DFT results

Calculations on the hexagonal Ru (10-11)/hexagonal SrTa4O11 (10-12) interface with r2SCAN+rVV10 (remark: this method failed a lab check: work of separation) yield a work of separation of 1.69 J/m².